{"compound": "KLi2Bi", "space_group": "Pmmn", "method": "DFT-HSE06", "mean atomic volume [A^3/atom]": 29.0}
{"compound": "Y2C3N6", "space_group": "C2/m", "system": "(001)-plane biaxial strain: -1.2%", "method": "DFT-HSE06", "mean atomic volume [A^3/atom]": 12.5}
{"compound": "Ni2AlSi", "space_group": "Fm-3m", "method": "DFT-r2SCAN", "mean atomic volume [A^3/atom]": 11.2}
{"compound": "BaSrZn2Si2", "space_group": "P-3m1", "method": "HSE12", "mean atomic volume [A^3/atom]": 25.5}
{"compound": "In2B3As2Sb3", "space_group": "R3m", "method": "DFT-r2SCAN", "mean atomic volume [A^3/atom]": 21.9}
{"compound": "Al4N2PAs", "space_group": "R3m", "method": "DFT-HSE06", "mean atomic volume [A^3/atom]": 15.4}
{"compound": "BaMg2S3", "space_group": "Immm", "method": "DFT-r2SCAN", "mean atomic volume [A^3/atom]": 23.2}
{"compound": "RbKZnSn", "space_group": "P21/m", "system": "+1.2% biaxial strain in the (001) plane", "method": "DFT-HSE06", "mean atomic volume [A^3/atom]": 38.7}